Computed values

Ni₆NaGe₄ in No. 187; r2SCAN meta-GGA; adsorption energy of H less that of CO by r2SCAN: 1.45 eV